r2SCAN+rVV10 gives a shorted capacitor of polar (Pca21) Hf0.5Zr0.5O2 (001) between O-ended RuO2(100) electrodes (8 cation planes thick, ordered alloy, rutile RuO2 strained to fit the film, abrupt single-domain model, polarization counted from cubic fluorite, with 1/2 N added for each outermost cation at its top interface, polarized toward the top interface, at the interface that the polarization points away from) (remark: not checked against measurements) a vertical distance between the outermost film cations and the electrode's surface plane of 1.72 Å, a buckling of the first electrode layer of 0.35 Å, a Bader charge summed over the near half of the electrode, per interface area of -0.52 e/nm², a mean QTAIM charge of the outermost O atoms in the film of -1.01 e and a height of the film's outermost O atom relative to its last cation plane of 1.57 Å. r2SCAN+rVV10 gives a shorted capacitor of tetragonal (P4mm) BaTiO3 (001) on SrO-ended SrRuO3(001) and under TiN(001) (17 cation planes thick, ending in TiO2, cubic perovskite SrRuO3 and rock-salt TiN strained to fit the film, abrupt single-domain model, polarized away from the top interface, at the interface that the polarization points away from) (remark: not checked against measurements; the top electrode is strained by up to 6.1%) a vertical distance between the outermost film cations and the electrode's surface plane of 2.21 Å, a buckling of the first electrode layer of 0.23 Å, a Bader charge summed over the near half of the electrode, per interface area of 2.46 e/nm², a mean QTAIM charge of the outermost O atoms in the film of -1.28 e and a height of the film's outermost O atom relative to its last cation plane of 0.17 Å. r2SCAN+rVV10 gives a ferroelectric o-phase (Pca21) Hf0.5Zr0.5O2 (001) layer between two grounded Ta-terminated TaN (111) contacts (8 cation planes thick, ordered alloy, rock-salt TaN strained to fit the film, abrupt single-domain model, polarization counted from cubic fluorite, with 1 O removed for each outermost cation at its top interface, polarized toward the top interface, at the interface that the polarization points away from) (remark: not checked against measurements; an electrode reconstructed) a vertical distance between the outermost film cations and the electrode's surface plane of 2.79 Å, a buckling of the first electrode layer of 0.12 Å, a Bader charge summed over the near half of the electrode, per interface area of 4.93 e/nm², a mean QTAIM charge of the outermost O atoms in the film of -1.35 e and a height of the film's outermost O atom relative to its last cation plane of 1.58 Å.